Computed values

Compound  Case  Functional  Remark  Result
gaseous Zr(iPr)(NMe2)3  -  PBE0-D3(BJ)  -  dipole moment 1.60 D; HOMO energy -5.65 eV; calculated HOMO-LUMO gap 5.33 eV; zero-point energy 880.9 kJ/mol; standard entropy at 298 K 625 J/(mol K); harmonic wavenumber of the strongest infrared band 2967 cm-1
an isolated pair of neutral Ca and Zn atoms  lowest electronic state found, positive if the Zn end is positive  scalar-relativistic r2SCAN  -  dipole moment (3 Å apart) 0.44 D; dipole moment (3.25 Å apart) 0.17 D
gaseous Zr(vinyl)4  -  PBE0-D3(BJ)  -  dipole moment 0.01 D; HOMO energy -7.09 eV; calculated HOMO-LUMO gap 5.92 eV; zero-point energy 425.7 kJ/mol; standard entropy at 298 K 493 J/(mol K); harmonic wavenumber of the strongest infrared band 546 cm-1
isolated neutral Na–I atom pair  lowest-lying state found, taken as positive with the positive pole at I  scalar-relativistic r2SCAN  -  dipole moment (1.8 Å apart) -5.93 D; dipole moment (2 Å apart) -6.61 D; dipole moment (2.2 Å apart) -7.23 D
gaseous TiHCl3  -  ωB97X-D3(BJ)  -  dipole moment 0.00 D
gaseous Al(NCO)  name: (isocyanato)aluminium  ωB97M-V without VV10//ωB97X-D3(BJ)  -  dipole moment 2.18 D
gaseous EtCOOH  name: propionic acid  ωB97M-V without VV10//ωB97X-D3(BJ)  -  dipole moment 1.64 D; mean static electronic polarizability 6.81 Å³
gaseous AgCl(py)  py: pyridine  PBE0-D3(BJ)  -  dipole moment 11.28 D; HOMO energy -6.67 eV; calculated HOMO-LUMO gap 4.39 eV; zero-point energy 241.6 kJ/mol; standard entropy at 298 K 380 J/(mol K); harmonic wavenumber of the strongest infrared band 718 cm-1
gaseous Ge(SiMe3)4  -  PBE0-D3(BJ)  -  dipole moment 0.00 D; HOMO energy -6.60 eV; calculated HOMO-LUMO gap 6.25 eV; zero-point energy 1174.5 kJ/mol; standard entropy at 298 K 816 J/(mol K); harmonic wavenumber of the strongest infrared band 859 cm-1
gaseous Ru(C13H19)2 (C13H19 has SMILES C=C(C)[CH-]C1=CCC2CC1C2(C)C)  from the crystal with space group P21, 2 formula units per primitive cell, hypothetical packing copied from the Fe analogue  rev-vdW-DF2  -  dipole moment 0.55 D; mean Ru-C bond length 2.218 Å
gaseous Hf(NH2)(NMe2)  name: amido(dimethylamido)hafnium  ωB97M-V without VV10//ωB97X-D3(BJ)  -  dipole moment 1.11 D
gaseous ZnCl2(AsH3)  name: (arsine)dichlorozinc  ωB97M-V without VV10//ωB97X-D3(BJ)  -  dipole moment 5.33 D
isolated neutral Y–Mo atom pair  lowest-lying state found, taken as positive with the positive pole at Mo  scalar-relativistic r2SCAN  -  dipole moment (1.3 Å apart) 0.00 D; dipole moment (1.4 Å apart) -0.39 D; dipole moment (1.5 Å apart) -0.85 D; dipole moment (1.6 Å apart) -1.32 D; dipole moment (1.8 Å apart) -2.43 D; dipole moment (2 Å apart) -2.54 D
gaseous ZnCl(hfac)  hfac: hexafluoroacetylacetonato  PBE0-D3(BJ)  -  dipole moment 2.72 D; HOMO energy -8.63 eV; calculated HOMO-LUMO gap 5.18 eV; zero-point energy 180.5 kJ/mol; standard entropy at 298 K 514 J/(mol K); harmonic wavenumber of the strongest infrared band 1209 cm-1
gaseous Co(CO)  name: carbonylcobalt  ωB97M-V without VV10//ωB97X-D3(BJ)  spin-contaminated  dipole moment 2.51 D
gaseous MoO2(SiBrF2)Br  -  ωB97X-D3(BJ)  a species has a lower, rearranged form  dipole moment 1.84 D
gaseous WF5(NH2)  -  PBE0-D3(BJ)  -  dipole moment 3.84 D; HOMO energy -9.41 eV; calculated HOMO-LUMO gap 5.44 eV; zero-point energy 100.4 kJ/mol; standard entropy at 298 K 387 J/(mol K); harmonic wavenumber of the strongest infrared band 693 cm-1
isolated neutral Se–Os atom pair  lowest-lying state found, taken as positive with the positive pole at Os  scalar-relativistic r2SCAN  -  dipole moment (1.4 Å apart) -0.76 D; dipole moment (1.5 Å apart) -0.52 D; dipole moment (1.6 Å apart) -0.35 D; dipole moment (1.8 Å apart) 0.60 D; dipole moment (2 Å apart) 1.95 D
gaseous AlBr3(NH2Me)  -  PBE0-D3(BJ)  -  dipole moment 6.20 D; HOMO energy -7.85 eV; calculated HOMO-LUMO gap 6.89 eV; zero-point energy 189.3 kJ/mol; standard entropy at 298 K 429 J/(mol K); harmonic wavenumber of the strongest infrared band 1065 cm-1
gaseous Cu(OAc)  from the crystal with space group P21/m, 4 formula units per primitive cell  rev-vdW-DF2  a free molecule has an imaginary mode  dipole moment 1.26 D
gaseous RhH(Me-amd)Cl(CO)  Me-amd: N,N'-dimethylacetamidinate  ωB97X-D3(BJ)  -  dipole moment 6.61 D
gaseous As(SiH3)3  name: tris(silyl)arsine  ωB97M-V without VV10//ωB97X-D3(BJ)  -  dipole moment 0.11 D
gaseous Ni(CO)3(NCMe)  NCMe: acetonitrile  PBE0-D3(BJ)  -  dipole moment 6.87 D; HOMO energy -6.47 eV; calculated HOMO-LUMO gap 5.64 eV; zero-point energy 186.3 kJ/mol; standard entropy at 298 K 462 J/(mol K); harmonic wavenumber of the strongest infrared band 2105 cm-1
gaseous Hf(OSiH2OSiH2OSiH2Cl)Cp2Cl  -  ωB97X-D3(BJ)  -  dipole moment 4.09 D
gaseous WBr3  name: tungsten tribromide  ωB97M-V without VV10//ωB97X-D3(BJ)  -  dipole moment 0.00 D
isolated neutral Al–Cu atom pair  lowest-lying state found, taken as positive with the positive pole at Cu  scalar-relativistic r2SCAN  -  dipole moment (1.8 Å apart) 0.31 D; dipole moment (2 Å apart) 0.22 D
gaseous GeCl3(NHtBu)  name: (tert-butylamino)trichlorogermane  ωB97M-V without VV10//ωB97X-D3(BJ)  -  dipole moment 3.03 D
gaseous HfCl2(OtBu)  name: (tert-butoxo)dichlorohafnium  ωB97M-V without VV10//ωB97X-D3(BJ)  -  dipole moment 3.57 D
gaseous SiH3(OPh)  -  PBE0-D3(BJ)  -  dipole moment 0.59 D; HOMO energy -6.73 eV; calculated HOMO-LUMO gap 6.35 eV; zero-point energy 316.4 kJ/mol; standard entropy at 298 K 362 J/(mol K); harmonic wavenumber of the strongest infrared band 960 cm-1
isolated neutral I–Ir atom pair  lowest-lying state found, taken as positive with the positive pole at Ir  scalar-relativistic r2SCAN  -  dipole moment (0.4 Å apart) -1.18 D; dipole moment (0.45 Å apart) 1.34 D; dipole moment (0.5 Å apart) 1.11 D; dipole moment (0.6 Å apart) -2.92 D; dipole moment (0.7 Å apart) -4.19 D; dipole moment (0.8 Å apart) -4.46 D
gaseous MoO2(NH2)2  -  PBE0-D3(BJ)  -  dipole moment 3.91 D; HOMO energy -7.70 eV; calculated HOMO-LUMO gap 5.87 eV; zero-point energy 149.3 kJ/mol; standard entropy at 298 K 344 J/(mol K); harmonic wavenumber of the strongest infrared band 368 cm-1
an isolated pair of neutral Sb and Bi atoms  lowest electronic state found, positive if the Bi end is positive  scalar-relativistic r2SCAN  -  dipole moment (0.4 Å apart) -1.35 D; dipole moment (0.45 Å apart) 1.10 D; dipole moment (0.5 Å apart) 3.31 D; dipole moment (0.6 Å apart) 0.64 D; dipole moment (0.7 Å apart) 0.04 D; dipole moment (0.8 Å apart) 0.96 D